Computed values

## Si4GeCSn2 (Cm), +1.5% biaxial strain in the (001) plane, other dimensions held
r2SCAN results
density of states within about 0.2 eV of the Fermi energy: 0.082 states/eV per atom
E(ε) − E(0): 5.690 meV atom⁻¹
average in-plane stress (tensile positive): 2.896 GPa